Formula	Symmetry	Functional	Formation energy [eV per atom]
tetragonal Ag3GeS4	I-42m, No. 121	r²SCAN+rVV10	-0.2
Cu15Ge4	I-43d	DFT-PBEsol	0.0
triclinic Pb8Ge7RuF48	P-1, No. 2	PBE0	-2.5
orthorhombic Nb2Ge	Pnma, No. 62	DFT-r2SCAN	-0.5
orthorhombic CdGaON	Pca21, No. 29	r²SCAN+rVV10	-1.0
triclinic Ag16Hg7Ge8NbS32	P1, No. 1	DFT-r2SCAN	-0.3
Ag8Zn16B8O31Se	Cm	r²SCANh	-1.6
Sc4AsSe3	I4/mmm	DFT-r2SCAN	-1.8
SrZnB2O5	C2	DFT-r2SCAN	-2.6
orthorhombic CoGeTe	Pbca, No. 61	DFT-r2SCAN	-0.1
triclinic Hg19As10Br18	P-1, No. 2	r²SCAN+rVV10	-0.4
cubic K3AsSe3	P213, No. 198	r²SCAN+rVV10	-1.1
Ti4GeSi7	P-1	DFT-r2SCAN	-0.5
rhombohedral ScNbNi2Sn2	R3m, No. 160	r²SCAN+rVV10	-0.6
orthorhombic La3SbN2	Pmmn, No. 59	DFT-r2SCAN	-1.6
L12 DyAl3	-	DFT-r2SCAN	-0.5
monoclinic La4SnI5	C2/m, No. 12	r²SCAN+rVV10	-1.5
hexagonal HfMoN2	P63/mmc, No. 194	DFT-r2SCAN	-1.0
orthorhombic NbW2MoB4	Amm2, No. 38	DFT-r2SCAN	-0.5
Na4AlHfSi2O8(PO4)	Cc	DFT-r2SCAN	-2.8
monoclinic Hf7As4	C2/m, No. 12	DFT-r2SCAN	-1.0
cubic Ca7ScF16	Fm-3m, No. 225	PBE0	-4.0
orthorhombic Ba2MgAsP	Cmc21, No. 36	DFT-r2SCAN	-1.2
cubic LiPdCdIn	F-43m, No. 216	DFT-r2SCAN	-0.5
rhombohedral YBiTe3	R3m, No. 160	r²SCAN+rVV10	-0.9
TlNi8B15O32	P1	r²SCAN+U	-2.1
CuPtAsS2	Cmc21	DFT-r2SCAN	-0.5
tetragonal Pt5CdSi	P4/mmm, No. 123	DFT-r2SCAN	-0.5
tetragonal RuSn2	I4/mcm, No. 140	DFT-r2SCAN	-0.1
trigonal Ni2CrTe3	P3m1, No. 156	r²SCAN+rVV10	-0.2
orthorhombic ordered CsSe0.5S0.5	Imm2, No. 44	r²SCAN+rVV10	-1.1
monoclinic SrGa4O7	C2/c, No. 15	DFT-HSE06	-2.2